DFT results

## HoIn (space group Pm3̄m), element: H
the filling of voids (a learned potential's choice of filling) results
hydrogen uptake in atoms per formula unit: 3